First-principles data

Within HSEsol, Cs2AlH3 in P-3m1, #164 is found to have a formation energy from the elements of -0.21 eV atom⁻¹.

Hf2SnS5 in P3m1 was studied in GGA-PBE, where its formation energy from the elements equals -1.27 eV atom⁻¹.